Zn substituting for In in In2BP3 (I-4m2) (1 in 10) was studied in DFT-PBEsol (remark: doubtful), where its substitutional energy equals -0.17 eV. Au replacing Mg (site 2 of 2) in Zn₃CdMg₂Te₆ (#1) (sublattice concentration 1/4) was studied in BLYP (remark: doubtful: it includes the strain energy of another functional's geometry), where its substitutional energy equals 2.48 eV. Within PET-OMAD-S (machine-learned potential), Ru replacing Ir in Al₆IrSi₂ (#157) (sublattice concentration 1/6) is found to have a substitutional energy of 0.62 eV. Within optPBE-vdW, Al replacing Co in ZnCo₂Zr (#225) (sublattice concentration 1/16) is found to have a substitutional energy of 0.68 eV. Within DFT-PBEsol, Si replacing Ru in L12 Ru₃Nb (sublattice concentration 1/24) (remark: doubtful) is found to have a substitutional energy of -1.44 eV. Cu substituting for Ga in zinc-blende GaP (F-43m) (1 in 27) was studied in MS0 (remark: doubtful: it includes the strain energy of another functional's geometry), where its substitutional energy equals 2.29 eV. Ba replacing Sr (next to 4 Ag and 3 Ga) in GaAgSr₂ (#38) (sublattice concentration 1/12) was studied in DFT-HSE06 (remark: doubtful: it includes the strain energy of another functional's geometry), where its substitutional energy equals 0.08 eV. Zn replacing Zr (6-fold site) in hexagonal ZrO (sublattice concentration 1/18) was studied in DFT-HSE06, where its substitutional energy equals 4.34 eV. Within SCAN+rVV10, P replacing Sb in Ag₃SbSe₃ (#148) (sublattice concentration 1/4) (remark: doubtful: it includes the strain energy of another functional's geometry) is found to have a substitutional energy of 1.37 eV. Within DFT-r2SCAN, Sb replacing P in CuPS₃ (#136) (sublattice concentration 1/8) is found to have a substitutional energy of 0.93 eV. Cd replacing Zn in Zn₄RuSc₂ (#129) (sublattice concentration 1/16) was studied in DFT-PBEsol, where its substitutional energy equals 0.49 eV. Sr replacing Ca in CaSO₄ (#88) (sublattice concentration 1/8) was studied in DFT-r2SCAN, where its substitutional energy equals -0.13 eV. Cd substituting for Bi in PdSn6Bi2 (P31m) (1 in 6) was studied in optB88-vdW (remark: doubtful: it includes the strain energy of another functional's geometry), where its substitutional energy equals -0.02 eV. Within optPBE-vdW, Bi substituting for Se in Sr3Sc2Cu2O5Se2 (I4/mmm) (1 in 4) (remark: doubtful: it includes the strain energy of another functional's geometry) is found to have a substitutional energy of 2.37 eV. Within PET-OMat-S (machine-learned potential), Bi substituting for Mg in Mg2AgInS4 (I-42m) (1 in 10) is found to have a substitutional energy of 3.25 eV. Hg replacing Zn in Zn₂CdMgS₄ (#121) (sublattice concentration 1/8) was studied in DFT (LDA) (remark: doubtful: it includes the strain energy of another functional's geometry), where its substitutional energy equals 1.27 eV.